Within r2SCAN meta-GGA, TaV2C2 in P63/mmc, No. 194 is found to have a formation energy of -0.5 eV atom⁻¹. Within HSE06 hybrid DFT, AlOI in Pca21, No. 29 is found to have a computed direct band gap of 2.80 eV. PbGeTeO6 in P312, No. 149 was studied in r2SCAN meta-GGA, where its formation energy equals -1.4 eV atom⁻¹. Within evGW0, Hf2SnS6 in P-3m1, No. 164 is found to have a computed bandgap energy of 2.1 eV. Within r2SCAN meta-GGA, Li2SnN2 in P-3m1 is found to have a computed direct band gap of 2.78 eV. As measured, Li2BeSiO4 (liberite, Pc) has a density of 2.69 g/cm³ (from X-ray cell). Li2BeSiO4 in I-4, No. 82 was studied in r2SCAN meta-GGA, where its mass density equals 2.72 g/cm³, its energy relative to competing phases equals 18 meV per atom and its cohesive energy equals 5.69 eV atom⁻¹. Within r2SCAN meta-GGA, CoZnAl2 in P42nm, No. 102 is found to have a mass density of 4.90 g/cm³, an energy relative to competing phases of 137 meV per atom, a cohesive energy of 3.54 eV atom⁻¹ and a density of states at the Fermi level of 0.12 per eV per atom. Within r2SCAN meta-GGA, K2Na2Zn3F10 in I4/mmm is found to have a mass density of 3.78 g/cm³, an energy relative to competing phases of 29 meV per atom and a cohesive energy of 3.80 eV atom⁻¹.